DFT results

According to LAK on r2SCAN geometries, an O atom (bonded to 2 In, 1 Ga and 1 Zn; 3.47 Å from the defect) at an O vacancy holding one H (charge -1; as H on metal; the missing O was bonded to 2 In and 1 Zn; nearest metals Zn at 1.7 Å, In at 1.7 Å, In at 2.3 Å, Zn at 3.2 Å and In at 3.3 Å) in a-InGaZnO4 (low density, 5.53 g/cc) (remark: such values missed their lab check; a learned potential made the glass; metals trap two of the electrons, and in HSE06 such forms are almost never as stable as charge +1) has a NQCC C_Q for ¹⁷O of -2.98 MHz.
According to scalar-relativistic r2SCAN, an isolated neutral Ar–Sb atom pair (most stable electronic state found) has a highest occupied molecular orbital (HOMO) energy at r = 0.6 Å of -3.00 eV, a highest occupied molecular orbital (HOMO) energy at r = 0.7 Å of -3.69 eV, a highest occupied molecular orbital (HOMO) energy at r = 0.8 Å of -3.19 eV, a highest occupied molecular orbital (HOMO) energy at r = 0.9 Å of -3.37 eV, a highest occupied molecular orbital (HOMO) energy at r = 1 Å of -3.40 eV and a highest occupied molecular orbital (HOMO) energy at r = 1.1 Å of -3.39 eV.
At the r2SCAN ΔSCF on r2SCAN+rVV10 geometries level, a C atom (bonded to 2 H, C and Zn) of intact adsorbed ZnEt2 on p(2×1)-O/Mo(110) (0.5 ML, threefold hollow) (at a coverage of 0.89/nm²) (remark: its lab check passed, but had no case like this; at best metastable, as a reacted form is lower) shows a C 1s core-level binding energy (CLBE, Fermi-level reference, aligned to one measured peak) of 282.98 eV.
At the r2SCAN+rVV10 level, the reaction [S]* + Mo(PhEt)2 → [S]Mo(PhEt)* + PhEt (Mo(PhEt)2 = bis(ethylbenzene)molybdenum) at a full inhibitor layer of butanethiol (bound by BuSH → C4H9* + S* + ½ H2; 2.7 per nm²) on W(110) (clean surface) (supercell area of 1.48 nm²) (remark: not checked against measurements; a structure isn't fully relaxed; from a constrained structure, not a true saddle) shows an apparent activation energy relative to the separated reactants of 1.55 eV.